Computed values

At the r2SCAN meta-GGA level, LaY2GaC (P4/mmm) shows an elastic stiffness C11 of 165 GPa, an elastic stiffness C12 of 40.1 GPa, an elastic stiffness C13 of 24.5 GPa, an elastic stiffness C33 of 140 GPa, an elastic stiffness C44 of 44.9 GPa and an elastic stiffness C66 of 61.2 GPa. According to r2SCAN meta-GGA, TaVMn4 (F-43m) has an electronic DOS at the Fermi energy of 0.66 per eV per atom. At the r2SCAN meta-GGA level, Cs2(AsF6)F2 (C2/m) shows a saturation magnetization of 0.048 T. At the r2SCAN meta-GGA level, Ti4N (Pm-3m) shows an ε2 at 3 eV excluding the intraband (Drude) term of 17 and an ε2 at 5 eV excluding the intraband (Drude) term of 5.8.